We ran DFT-PBEsol on the (11-20) surface of EuZn2P2 [P-3m1] (8.0 Å film) and found that its net magnetic moment is 1.4 μB per atom.
We ran DFT-PBE on B2 CoFe (1 1 0) [Pm-3m] (8.0 Å thick) and found that its net magnetic moment is 2.3 μB per atom.
We ran DFT-r2SCAN on RhCoNiAl3 [Immm] and found that its net magnetic moment is 0.2 μB per atom.
When a sheet of TiCrI6 [R3] (3-layer stack) is calculated with r²SCAN+rVV10, the net magnetic moment is 0.5 μB per atom.
We ran DFT-r2SCAN on the (100) surface of Mn2SiGe [P21] (9.2 Å film) and found that its net magnetic moment is 1.2 μB per atom.
When L11 NiCu (11-20) (7.4 Å thick) is calculated with DFT-r2SCAN, the net magnetic moment is 0.2 μB per atom.
When RuFe2Ni (1 1 0) [P4/mmm] (6.3 Å thick) is calculated with DFT-r2SCAN, the net magnetic moment is 2.0 μB per atom.
When VSnS4 [P2/m] is calculated with optB88-vdW, the net magnetic moment is 0.1 μB per atom.
We ran rVV10 on ThCo2Si2 (1 0 0) [I4/mmm] (6.0 Å thick) and found that its net magnetic moment is 0.0 μB per atom.
We ran DFT-PBE on the (110) surface of L10 CoPt [P4/mmm] (3.8 Å film) and found that its net magnetic moment is 1.2 μB per atom.
When A-type Gd2O3 (0001) (11.7 Å thick) is calculated with DFT-r2SCAN, the net magnetic moment is 2.8 μB per atom.
When CuAu-I-type PtMn is calculated with DFT (LDA) (remark: not the ground state), the net magnetic moment is 2.2 μB per atom.